Relaxed structures from a DFT study of F on O's site next to N on O's site in LaAlO3 (R-3c)

They can include metastable forms and reference structures, such as a clean host or a free molecule. Learned potentials proposed many of the starting structures, and made any amorphous part.

A periodic cell (Al32FLa32NO94, charge +1, net moment 1 μB), relaxed in HSE06:
160
Lattice="0 0 -13.0697 0 -12.3752 4.3566 -10.7172 6.1876 4.3566" pbc="T T T"
Al -0.005 -6.186 -10.886
La -0.032 -0.025 -9.869
O -1.243 -7.126 -9.79
O -0.171 -4.651 -9.786
O -3.916 -2.477 -9.79
O -1.239 -2.183 -9.827
La -5.354 0.008 -9.801
O -2.825 -0.012 -9.777
O -6.591 2.168 -9.79
Al -5.355 -3.089 -8.715
Al -8.031 1.557 -8.718
O -1.442 -8.654 -7.599
O -2.51 -6.172 -7.643
La -0.003 -6.192 -7.633
O -4.121 -4.007 -7.607
O -1.436 -3.688 -7.616
La -2.705 -1.558 -7.627
La -8.04 -1.527 -7.624
O -5.201 -1.539 -7.636
O -6.793 0.635 -7.604
O -1.401 0.639 -7.585
O -4.105 0.927 -7.628
O -7.869 3.106 -7.638
La -5.36 3.091 -7.63
O -9.481 5.269 -7.607
Al -5.361 -9.278 -6.533
Al -2.688 -4.644 -6.533
Al -0.081 -0.101 -6.48
Al -5.359 -0.001 -6.533
O -3.914 -9.914 -5.467
La -2.683 -7.736 -5.453
O -3.927 -5.595 -5.452
O -6.607 -5.264 -5.466
O -1.247 -5.28 -5.462
O -8.218 -3.098 -5.455
O -9.28 -0.621 -5.459
O -3.92 -0.634 -5.467
La -8.037 1.544 -5.453
O -1.23 -10.216 -5.427
O -5.532 -7.744 -5.429
O -0.157 -7.743 -5.435
O -9.285 -5.571 -5.442
La -5.364 -3.095 -5.444
O -2.878 -3.131 -5.414
O -1.262 -1.026 -5.442
O -6.602 -0.927 -5.434
O -5.512 1.542 -5.437
La -2.72 1.547 -5.413
O -9.277 3.702 -5.445
Al -5.36 -6.188 -4.36
Al 0.001 -6.185 -4.359
Al -2.694 -1.569 -4.351
Al -8.042 -1.548 -4.36
Al -10.714 3.097 -4.358
Al -5.36 3.094 -4.357
Al -2.668 -10.827 -4.348
O -2.513 -9.274 -3.275
La -0.023 -9.204 -3.272
O -6.8 -6.79 -3.27
O -1.423 -6.826 -3.276
O -10.551 -4.638 -3.274
La -8.043 -4.64 -3.294
O -5.182 -4.63 -3.29
La -2.682 -4.649 -3.267
O -6.803 -2.475 -3.255
O -9.476 -2.171 -3.275
O -4.128 -2.147 -3.273
O -7.878 0 -3.268
La -5.369 0.001 -3.264
O -2.507 0.014 -3.294
O -6.798 2.469 -3.283
La -8.011 4.602 -3.274
O -10.521 4.683 -3.304
O -4.118 -7.105 -3.245
O -1.458 -2.477 -3.229
La -0.021 -0.015 -3.233
O -9.478 2.179 -3.25
O -4.123 2.175 -3.248
Al -8.039 -7.731 -2.179
Al -2.68 -7.737 -2.176
Al -10.714 -3.098 -2.175
Al -5.349 -3.091 -2.188
Al -0.004 -3.096 -2.178
Al -8.04 1.546 -2.179
Al -2.685 1.551 -2.173
N -0.109 -10.843 -1.129
O -3.92 -8.662 -1.074
O -6.599 -8.361 -1.108
O -1.234 -8.365 -1.116
O -8.223 -6.185 -1.068
La -5.335 -6.204 -1.102
O -2.837 -6.198 -1.08
O -6.566 -4.024 -1.091
O -1.227 -4.032 -1.067
O -9.271 -3.73 -1.085
O -3.906 -3.72 -1.121
O -5.526 -1.556 -1.08
La -2.684 -1.552 -1.09
O -0.17 -1.552 -1.082
La -8.037 -1.53 -1.1
O -9.284 0.625 -1.08
O -3.922 0.609 -1.084
O -6.605 0.921 -1.106
La -10.713 3.044 -1.079
O -8.206 3.099 -1.091
La -5.361 3.096 -1.081
Al -7.954 -4.611 -0.07
Al -0.004 -9.253 0.008
Al -2.68 -4.64 -0.002
Al -5.361 -0.001 -0.003
Al -0.003 -0.001 -0.006
F -9.452 -5.277 1.002
O -1.454 -9.868 1.102
O -5.208 -7.726 1.078
La -2.688 -7.727 1.101
O -6.842 -5.562 1.112
O -1.448 -5.558 1.118
O -4.137 -5.254 1.065
O -7.907 -3.127 1.096
La -5.345 -3.08 1.094
O -2.526 -3.084 1.076
La -0.003 -3.102 1.084
O -9.471 -0.914 1.103
O -4.119 -0.911 1.116
O -6.8 -0.631 1.067
O -1.435 -0.613 1.089
La -8.032 1.549 1.094
O -10.555 1.553 1.078
O -5.199 1.555 1.078
La -2.691 1.554 1.087
O -6.806 3.722 1.107
O -9.493 4.034 1.059
Al -5.369 -6.185 2.174
Al -2.683 -1.55 2.179
Al -8.032 -1.539 2.18
O -1.245 -11.458 3.25
O -9.271 -6.773 3.209
O -3.921 -6.815 3.242
O -6.587 -2.174 3.235
O -9.272 2.475 3.24
O -2.86 -9.294 3.295
La -0.01 -9.279 3.267
O -6.599 -7.116 3.278
La -8.001 -4.6 3.307
O -5.518 -4.643 3.27
La -2.679 -4.645 3.269
O -9.255 -2.417 3.308
La -10.705 0.007 3.276
O -8.183 0.017 3.263
La -8.034 4.638 3.264
Al -8.043 -7.724 4.349
Al -2.683 -7.732 4.359
O -4.123 -8.341 5.444
O -7.874 -6.181 5.433
La -5.36 -6.188 5.447
O -9.491 -4.034 5.436
O -6.81 -3.71 5.418
O -10.554 -1.534 5.448
O -9.477 0.933 5.432
Al -8.045 -4.644 6.529

A periodic cell (Al32FLa32NO94), relaxed in HSE06:
160
Lattice="0 0 -13.0697 0 -12.3752 4.3566 -10.7172 6.1876 4.3566" pbc="T T T"
Al 0 0.001 -13.064
La 0 -3.085 -11.977
O -1.426 -0.603 -11.966
O -0.188 -4.653 -9.778
La -2.679 -4.635 -9.797
O -1.257 -2.167 -9.798
O -2.894 -0.002 -9.834
La -0.075 0.011 -9.793
Al -5.349 -3.085 -8.709
Al -2.673 1.538 -8.712
O -2.499 -6.162 -7.656
O -1.418 -8.627 -7.64
O -4.109 -8.338 -7.618
La -5.352 -6.186 -7.621
La -0.006 -6.189 -7.629
O -4.115 -4.015 -7.614
O -6.791 -3.701 -7.619
O -1.419 -3.685 -7.6
La -8.04 -1.537 -7.622
O -5.19 -1.529 -7.647
La -2.664 -1.491 -7.633
O -6.809 0.63 -7.607
N -1.373 0.658 -7.629
O -9.477 0.948 -7.615
O -4.147 0.948 -7.636
O -7.858 3.115 -7.647
O -9.461 5.271 -7.625
Al -0.007 -9.278 -6.538
Al -8.037 -4.636 -6.522
Al -2.681 -4.632 -6.536
Al -0.084 -0.062 -6.47
Al -5.362 0.002 -6.539
O -1.298 -10.176 -5.514
O -3.949 -9.912 -5.463
La -2.69 -7.744 -5.458
O -3.935 -5.591 -5.467
O -6.613 -5.268 -5.452
O -1.253 -5.281 -5.454
O -6.606 -0.941 -5.453
O -9.292 -0.636 -5.453
O -3.913 -0.627 -5.468
La -8.039 1.543 -5.452
O -9.291 3.686 -5.463
O -0.182 -7.751 -5.423
O -5.547 -7.746 -5.418
O -8.217 -3.107 -5.417
La -5.35 -3.09 -5.449
O -2.867 -3.121 -5.407
O -1.228 -0.996 -5.387
O -5.539 1.533 -5.428
Al -5.362 -6.177 -4.355
Al -0.001 -6.194 -4.355
Al -8.032 -1.549 -4.351
Al -5.349 3.088 -4.362
Al -2.683 -1.557 -4.343
Al -10.71 3.097 -4.349
La -5.357 -9.279 -3.276
La -0.091 -9.272 -3.271
O -2.555 -9.217 -3.32
O -1.422 -6.803 -3.252
O -10.536 -4.62 -3.29
La -8.049 -4.638 -3.283
O -5.169 -4.611 -3.303
La -2.681 -4.643 -3.27
O -6.79 -2.467 -3.26
O -4.118 -2.135 -3.26
O -7.856 0.007 -3.284
La -5.354 0.012 -3.274
O -2.498 0.013 -3.284
O -9.459 2.162 -3.264
O -6.781 2.478 -3.259
O -10.472 4.65 -3.268
La -8.009 4.602 -3.264
O -4.123 -7.073 -3.244
O -6.795 -6.771 -3.238
O -1.454 -2.483 -3.225
O -9.454 -2.16 -3.235
O -4.114 2.187 -3.249
Al -8.051 -7.725 -2.169
Al -2.695 -7.725 -2.18
Al -5.353 -3.086 -2.191
Al -0.006 -3.096 -2.175
Al -8.037 1.537 -2.18
Al -2.68 1.546 -2.188
La -2.654 -10.836 -1.141
O -3.934 -8.671 -1.102
O -6.613 -8.362 -1.095
O -1.252 -8.396 -1.12
La -5.339 -6.206 -1.097
O -2.85 -6.208 -1.062
La 0 -6.193 -1.088
O -6.592 -4.042 -1.126
O -1.239 -4.047 -1.084
O -3.92 -3.722 -1.108
O -5.551 -1.565 -1.074
O -0.179 -1.559 -1.069
La -8.048 -1.54 -1.087
La -2.68 -1.545 -1.092
O -9.293 0.604 -1.1
O -3.936 0.606 -1.105
O -6.615 0.911 -1.098
La -10.712 3.059 -1.082
O -8.215 3.079 -1.075
La -5.354 3.087 -1.088
O -0.106 -10.86 -1.049
O -8.254 -6.196 -1.027
O -9.317 -3.755 -1.043
Al -7.952 -4.612 -0.057
Al -2.677 -4.639 0.003
Al -5.364 -0.006 -0.007
La 0.001 -12.366 1.108
O -1.42 -9.891 1.094
O -5.183 -7.718 1.065
La -2.678 -7.741 1.09
O -6.808 -5.557 1.101
O -1.441 -5.557 1.106
F -9.376 -5.24 1.125
O -4.12 -5.239 1.09
O -7.86 -3.108 1.068
La -5.348 -3.082 1.097
O -2.499 -3.078 1.073
O -9.467 -0.919 1.095
O -4.115 -0.928 1.076
O -6.794 -0.616 1.095
La -8.036 1.544 1.094
O -10.538 1.558 1.069
O -5.19 1.558 1.064
O -6.797 3.726 1.103
O -9.482 4.045 1.082
Al -5.36 -6.185 2.176
Al -0.008 -6.183 2.176
Al -8.048 -1.557 2.174
Al -2.691 -1.545 2.17
Al -5.367 3.092 2.179
O -1.251 -7.129 3.246
O -9.262 -6.79 3.22
O -3.924 -6.816 3.248
O -3.938 -2.486 3.248
O -1.25 -11.458 3.258
O -2.857 -9.293 3.28
La -0.005 -9.279 3.267
O -6.599 -7.132 3.263
O -5.533 -4.654 3.29
La -8.008 -4.621 3.333
O -9.286 -2.489 3.259
O -6.615 -2.187 3.256
O -8.223 -0.015 3.286
La -5.364 0.004 3.267
O -6.618 2.15 3.256
O -9.286 2.468 3.251
La -8.042 4.636 3.273
Al -8.041 -7.73 4.349
Al -2.677 -7.727 4.346
Al -10.707 -3.099 4.357
Al -8.044 1.55 4.357
La -2.689 -10.815 5.446
O -7.862 -6.168 5.425
O -10.545 -1.526 5.413
O -9.458 -3.992 5.476
O -9.288 -5.58 7.617

A periodic cell (Al32FLa32NO94, charge +1, net moment 1 μB), relaxed in DD-r2SCAN (22.6% exact exchange):
160
Lattice="0 0 -13.0462 0 -12.3347 4.3487 -10.6821 6.1673 4.3487" pbc="T T T"
O -1.409 -0.644 -11.957
Al -0.004 -6.166 -10.866
O -1.26 -7.068 -9.774
O -0.134 -4.633 -9.771
O -3.925 -2.435 -9.775
O -1.256 -2.205 -9.803
La -5.338 0.009 -9.784
O -2.782 -0.01 -9.763
La -0.032 -0.022 -9.847
O -6.591 2.196 -9.775
Al -2.673 -7.707 -8.695
Al -5.337 -3.079 -8.699
Al -8.005 1.552 -8.702
O -1.414 -8.593 -7.591
La -5.341 -6.169 -7.608
O -2.537 -6.153 -7.625
La -0.002 -6.172 -7.617
O -4.085 -3.963 -7.597
O -1.41 -3.709 -7.601
La -2.696 -1.554 -7.615
La -8.012 -1.523 -7.61
O -5.217 -1.535 -7.62
O -6.748 0.664 -7.595
O -1.367 0.67 -7.582
O -4.066 0.889 -7.61
O -7.878 3.094 -7.622
La -5.341 3.081 -7.615
O -9.427 5.284 -7.597
Al -5.344 -9.248 -6.52
Al -2.678 -4.628 -6.52
Al -0.08 -0.097 -6.473
Al -5.341 -0.001 -6.521
O -3.925 -9.913 -5.451
O -6.606 -5.278 -5.451
O -3.93 -0.663 -5.451
O -1.251 -10.146 -5.423
O -5.478 -7.717 -5.421
La -2.676 -7.71 -5.442
O -0.121 -7.716 -5.426
O -9.275 -5.52 -5.434
O -3.934 -5.541 -5.441
O -1.262 -5.291 -5.448
O -8.154 -3.087 -5.443
La -5.346 -3.085 -5.434
O -2.832 -3.118 -5.407
O -1.28 -0.984 -5.438
O -6.602 -0.891 -5.428
O -9.272 -0.652 -5.444
La -8.011 1.539 -5.442
O -5.46 1.537 -5.428
La -2.71 1.542 -5.407
O -9.267 3.723 -5.437
Al -5.342 -6.167 -4.351
Al -8.014 -1.543 -4.351
Al -10.679 3.087 -4.35
Al -2.659 -10.791 -4.341
Al -2.684 -1.563 -4.344
Al -5.341 3.083 -4.348
O -2.54 -9.245 -3.267
La -0.018 -9.177 -3.27
O -6.756 -6.802 -3.261
O -1.398 -6.834 -3.267
O -10.551 -4.623 -3.266
La -8.015 -4.625 -3.286
O -5.202 -4.617 -3.279
La -2.673 -4.633 -3.26
O -6.758 -2.434 -3.253
O -9.421 -2.197 -3.262
O -4.091 -2.175 -3.264
O -7.885 0 -3.261
La -5.348 -0.001 -3.258
O -2.532 0.013 -3.284
O -6.755 2.431 -3.273
La -7.983 4.583 -3.267
O -10.518 4.665 -3.295
O -4.082 -7.051 -3.243
O -1.429 -2.437 -3.23
La -0.02 -0.013 -3.227
O -9.424 2.202 -3.248
O -4.088 2.199 -3.245
Al -8.012 -7.706 -2.174
Al -2.67 -7.712 -2.172
Al -10.68 -3.088 -2.171
Al -5.332 -3.08 -2.183
Al -0.004 -3.085 -2.174
Al -8.014 1.541 -2.175
N -0.078 -10.805 -1.129
O -3.927 -8.602 -1.075
O -6.598 -8.365 -1.102
O -1.252 -8.372 -1.108
O -8.159 -6.165 -1.065
La -5.319 -6.182 -1.098
O -2.793 -6.177 -1.079
O -6.571 -3.974 -1.09
O -1.247 -3.985 -1.069
O -9.268 -3.755 -1.074
O -3.916 -3.74 -1.112
La -8.01 -1.525 -1.098
O -5.471 -1.548 -1.081
La -2.675 -1.546 -1.087
O -0.133 -1.545 -1.081
O -3.93 0.641 -1.084
O -9.273 0.654 -1.081
O -6.604 0.887 -1.099
La -10.681 3.039 -1.077
O -8.146 3.09 -1.089
Al -7.932 -4.595 -0.066
Al -0.001 -9.221 0.011
Al -2.67 -4.626 -0.001
Al -10.68 0.004 -0.002
Al -5.342 -0.001 -0.003
Al -0.002 0 -0.004
F -9.398 -5.299 1.008
O -1.427 -9.869 1.105
O -5.224 -7.702 1.078
La -2.676 -7.704 1.099
O -6.798 -5.514 1.108
O -1.421 -5.508 1.111
O -4.102 -5.269 1.068
O -7.923 -3.12 1.099
La -5.325 -3.07 1.092
O -2.551 -3.075 1.077
La -0.001 -3.091 1.083
O -9.418 -0.88 1.097
O -4.083 -0.878 1.109
O -6.756 -0.666 1.067
O -10.554 1.547 1.078
La -8.005 1.545 1.091
O -5.217 1.547 1.079
O -6.761 3.74 1.101
O -9.44 3.99 1.061
Al -2.676 -10.788 2.18
Al -5.35 -6.165 2.172
Al -8.007 -1.534 2.178
Al -2.673 -1.545 2.176
O -1.261 -11.452 3.249
O -9.26 -6.78 3.208
O -3.929 -6.823 3.242
O -6.588 -2.199 3.235
O -9.264 2.436 3.239
O -2.815 -9.261 3.287
La -5.342 -9.249 3.27
La -0.01 -9.248 3.262
O -6.597 -7.06 3.271
La -7.971 -4.586 3.299
O -5.466 -4.626 3.263
La -2.67 -4.629 3.263
O -9.248 -2.372 3.301
La -10.671 0.008 3.27
O -8.118 0.019 3.255
La -8.008 4.624 3.259
Al -8.016 -7.698 4.341
La -2.68 -10.786 5.435
O -4.087 -8.347 5.437
O -7.882 -6.161 5.426
O -9.436 -3.988 5.426
O -6.764 -3.73 5.413
O -10.556 -1.529 5.441
O -9.423 0.896 5.425
Al -8.018 -4.628 6.518

A periodic cell (Al32FLa32NO94), relaxed in DD-r2SCAN (22.6% exact exchange):
160
Lattice="0 0 -13.0462 0 -12.3347 4.3487 -10.6821 6.1673 4.3487" pbc="T T T"
Al 0.001 0 -13.039
O -1.404 -0.64 -11.95
La -2.669 -4.62 -9.778
O -0.15 -4.631 -9.77
O -1.268 -2.184 -9.775
O -2.85 0.004 -9.824
La -0.071 0.01 -9.775
La -8.014 4.622 -9.778
Al -5.331 -3.077 -8.692
Al -2.663 1.535 -8.695
O -1.393 -8.575 -7.629
O -4.077 -8.349 -7.608
La -5.334 -6.168 -7.606
O -2.526 -6.151 -7.629
La -0.004 -6.171 -7.613
O -4.083 -3.979 -7.604
O -6.75 -3.727 -7.608
O -1.396 -3.711 -7.592
La -8.013 -1.534 -7.606
O -5.207 -1.532 -7.622
La -2.654 -1.49 -7.618
O -6.767 0.652 -7.596
N -1.351 0.677 -7.618
O -9.427 0.906 -7.605
O -4.116 0.91 -7.626
La -10.681 3.09 -7.605
O -7.868 3.096 -7.623
O -9.411 5.279 -7.614
Al -0.007 -9.248 -6.524
Al -8.01 -4.622 -6.51
Al -2.671 -4.617 -6.523
Al -0.079 -0.058 -6.458
Al -5.343 0.002 -6.525
Al -8.023 4.633 -6.513
O -1.31 -10.106 -5.498
O -3.917 -0.65 -5.452
O -3.953 -9.905 -5.448
O -5.491 -7.714 -5.417
La -2.68 -7.717 -5.445
O -0.142 -7.719 -5.422
O -3.938 -5.533 -5.448
O -6.608 -5.277 -5.437
O -1.265 -5.288 -5.439
O -8.152 -3.091 -5.415
La -5.332 -3.079 -5.438
O -2.818 -3.102 -5.409
O -1.238 -0.953 -5.372
O -6.6 -0.902 -5.437
O -9.278 -0.66 -5.437
La -8.011 1.538 -5.44
O -5.483 1.534 -5.426
O -9.276 3.71 -5.447
Al -5.33 3.077 -4.352
Al -5.344 -6.158 -4.345
Al 0 -6.174 -4.345
Al -2.672 -1.552 -4.334
Al -8.005 -1.545 -4.342
Al -10.673 3.086 -4.341
La -5.339 -9.251 -3.268
O -2.581 -9.196 -3.302
La -0.083 -9.248 -3.262
O -1.4 -6.818 -3.251
O -10.537 -4.613 -3.272
La -8.021 -4.626 -3.276
O -5.191 -4.605 -3.282
La -2.672 -4.628 -3.263
O -6.748 -2.434 -3.257
O -4.085 -2.17 -3.259
O -7.865 -0.001 -3.267
La -5.334 0.007 -3.267
O -2.527 0.004 -3.267
O -9.409 2.178 -3.261
O -6.742 2.435 -3.256
O -10.468 4.627 -3.252
La -7.981 4.581 -3.257
O -4.089 -7.026 -3.242
O -6.754 -6.788 -3.237
O -1.428 -2.451 -3.224
O -9.404 -2.193 -3.232
O -4.081 2.203 -3.246
Al -2.684 -7.701 -2.176
Al -5.336 -3.077 -2.185
Al -0.005 -3.086 -2.17
Al -8.009 1.531 -2.174
Al -2.67 1.54 -2.183
La -2.646 -10.8 -1.136
O -0.062 -10.816 -1.06
O -3.937 -8.605 -1.093
O -6.607 -8.362 -1.088
O -1.265 -8.392 -1.111
La -5.322 -6.183 -1.093
O -2.805 -6.181 -1.069
O -6.59 -3.987 -1.113
O -1.253 -3.996 -1.077
O -3.925 -3.735 -1.099
O -5.493 -1.553 -1.082
La -8.02 -1.534 -1.084
La -2.67 -1.54 -1.088
O -0.141 -1.548 -1.075
O -9.277 0.638 -1.092
O -3.938 0.641 -1.095
O -6.61 0.882 -1.091
La -10.676 3.052 -1.079
O -8.152 3.074 -1.08
La -5.334 3.077 -1.085
O -8.186 -6.172 -1.033
O -9.305 -3.772 -1.035
Al -7.93 -4.597 -0.053
Al -2.667 -4.625 0.004
Al -5.345 -0.007 -0.006
O -1.397 -9.9 1.085
O -5.201 -7.7 1.075
La -2.668 -7.717 1.088
O -6.769 -5.515 1.098
O -1.417 -5.515 1.101
F -9.329 -5.27 1.116
O -4.089 -5.26 1.085
O -7.881 -3.11 1.082
La -5.33 -3.074 1.097
O -2.526 -3.077 1.083
O -9.415 -0.887 1.091
O -4.083 -0.902 1.072
O -6.753 -0.657 1.088
O -10.538 1.546 1.078
La -8.009 1.536 1.093
O -5.209 1.544 1.074
O -6.755 3.738 1.098
O -9.432 3.994 1.077
Al -5.342 -6.166 2.174
Al -0.007 -6.164 2.174
Al -8.021 -1.552 2.172
Al -2.681 -1.54 2.168
Al -5.348 3.082 2.177
O -1.264 -7.067 3.248
O -9.246 -6.794 3.22
O -3.928 -6.819 3.249
O -3.94 -2.442 3.25
O -1.262 -11.447 3.257
O -2.809 -9.256 3.266
La -0.004 -9.248 3.263
O -6.592 -7.073 3.265
La -7.982 -4.606 3.324
O -5.479 -4.633 3.275
O -9.273 -2.439 3.264
O -6.609 -2.205 3.255
La -10.681 -0.004 3.264
O -8.157 -0.007 3.272
La -5.345 0.005 3.262
O -6.612 2.18 3.257
O -9.273 2.433 3.251
Al -8.012 -7.706 4.343
Al -2.667 -7.703 4.34
Al -8.016 1.544 4.35
Al -10.671 -3.089 4.351
La -2.679 -10.783 5.437
O -7.872 -6.155 5.426
O -10.548 -1.53 5.417
La -10.68 -6.161 5.456
O -9.408 -3.955 5.463
O -9.274 -5.526 7.61

A periodic cell (Al32FLa32NO94, charge +1, net moment 1 μB), relaxed in r2SCAN:
160
Lattice="0 0 -13.1111 0 -12.3986 4.3704 -10.7375 6.1993 4.3704" pbc="T T T"
Al -0.004 -6.198 -10.92
O -1.254 -2.206 -9.854
La -0.03 -0.023 -9.896
O -1.259 -7.117 -9.822
O -0.147 -4.658 -9.817
O -3.936 -2.46 -9.822
La -5.365 0.009 -9.832
O -2.807 -0.011 -9.807
O -6.617 2.195 -9.822
Al -2.688 -7.747 -8.738
Al -5.365 -3.095 -8.742
Al -8.046 1.56 -8.745
O -2.537 -6.184 -7.665
La -0.002 -6.204 -7.655
La -2.71 -1.562 -7.651
O -5.232 -1.542 -7.659
O -7.907 3.111 -7.661
La -5.369 3.097 -7.653
O -1.43 -8.649 -7.625
O -4.115 -3.995 -7.633
O -1.426 -3.715 -7.639
La -8.055 -1.531 -7.648
O -6.791 0.657 -7.63
O -1.384 0.664 -7.615
O -4.096 0.907 -7.649
O -9.485 5.3 -7.633
Al -5.371 -9.296 -6.553
Al -2.692 -4.653 -6.553
Al -5.368 -0.001 -6.553
Al -0.081 -0.095 -6.499
O -3.936 -9.954 -5.481
La -2.688 -7.75 -5.469
O -0.134 -7.757 -5.452
O -9.316 -5.56 -5.46
O -3.947 -5.584 -5.468
O -6.632 -5.295 -5.481
O -1.261 -5.309 -5.478
O -8.209 -3.104 -5.471
La -5.374 -3.101 -5.461
O -1.279 -1.003 -5.462
O -6.628 -0.908 -5.453
O -3.942 -0.656 -5.48
O -9.312 -0.644 -5.474
La -8.053 1.547 -5.469
O -5.501 1.545 -5.454
O -9.307 3.731 -5.462
O -1.248 -10.213 -5.448
O -5.519 -7.758 -5.447
O -2.86 -3.135 -5.432
La -2.72 1.55 -5.432
Al -2.674 -10.846 -4.362
Al -5.369 -6.199 -4.373
Al -8.056 -1.551 -4.373
Al -2.698 -1.571 -4.365
Al -10.734 3.103 -4.371
Al -5.369 3.099 -4.37
O -2.541 -9.292 -3.285
La -0.019 -9.227 -3.282
O -4.111 -7.098 -3.256
O -1.413 -6.857 -3.284
O -6.799 -6.825 -3.279
La -2.687 -4.657 -3.276
O -10.594 -4.647 -3.283
La -8.057 -4.649 -3.303
O -5.216 -4.64 -3.298
O -6.802 -2.458 -3.267
O -9.479 -2.196 -3.281
O -4.121 -2.173 -3.281
O -7.915 0.001 -3.278
La -5.377 0 -3.275
O -2.533 0.013 -3.301
O -9.482 2.203 -3.261
O -4.118 2.199 -3.259
O -6.798 2.455 -3.291
La -8.025 4.609 -3.284
O -10.563 4.692 -3.312
O -1.446 -2.461 -3.243
La -0.021 -0.013 -3.245
Al -2.685 -7.752 -2.183
Al -8.053 -7.746 -2.185
Al -10.735 -3.104 -2.181
Al -5.359 -3.096 -2.194
Al -0.004 -3.101 -2.184
Al -8.055 1.549 -2.186
Al -2.69 1.554 -2.179
N -0.088 -10.862 -1.132
O -3.939 -8.659 -1.079
O -6.624 -8.397 -1.11
O -1.251 -8.404 -1.117
O -8.213 -6.197 -1.071
La -5.345 -6.214 -1.104
O -2.819 -6.21 -1.083
O -6.594 -4.008 -1.095
O -1.244 -4.018 -1.072
O -9.306 -3.761 -1.083
O -3.927 -3.749 -1.121
O -5.511 -1.557 -1.084
La -2.689 -1.554 -1.092
O -0.146 -1.554 -1.085
La -8.052 -1.533 -1.103
O -9.314 0.646 -1.084
O -3.943 0.632 -1.088
O -6.63 0.903 -1.108
La -10.735 3.054 -1.082
O -8.2 3.105 -1.094
Al -7.97 -4.619 -0.068
Al -0.002 -9.274 0.007
Al -2.684 -4.649 -0.001
Al -10.736 0.003 -0.001
Al -5.37 0 -0.002
Al -0.002 0 -0.005
F -9.452 -5.314 1.01
O -1.443 -9.908 1.109
O -5.239 -7.741 1.082
La -2.69 -7.743 1.104
O -6.84 -5.553 1.114
O -1.437 -5.547 1.12
O -4.131 -5.284 1.071
O -7.949 -3.135 1.102
La -5.353 -3.086 1.098
O -2.553 -3.09 1.081
La -0.001 -3.107 1.088
O -9.475 -0.896 1.105
O -4.113 -0.892 1.119
O -6.799 -0.656 1.071
O -1.424 -0.635 1.094
O -10.597 1.555 1.083
La -8.047 1.552 1.097
O -5.232 1.557 1.083
O -6.805 3.749 1.11
O -9.497 4.023 1.065
Al -5.378 -6.197 2.182
Al -2.687 -1.553 2.187
Al -8.048 -1.542 2.188
O -9.301 -6.808 3.221
O -6.613 -2.199 3.249
O -1.26 -11.5 3.263
La -5.37 -9.296 3.286
O -2.842 -9.31 3.305
La -0.01 -9.296 3.278
O -6.624 -7.108 3.288
O -3.941 -6.847 3.255
O -5.506 -4.651 3.28
La -2.683 -4.653 3.279
La -8.017 -4.61 3.314
O -9.286 -2.397 3.318
La -10.725 0.007 3.286
O -8.173 0.019 3.272
O -9.303 2.46 3.253
La -8.049 4.647 3.275
Al -8.057 -7.739 4.364
O -6.808 -3.738 5.438
La -2.694 -10.841 5.462
O -4.117 -8.378 5.463
O -7.912 -6.192 5.451
La -5.369 -6.2 5.465
O -9.494 -4.018 5.455
O -10.599 -1.537 5.465
O -9.48 0.913 5.45
Al -8.058 -4.653 6.55
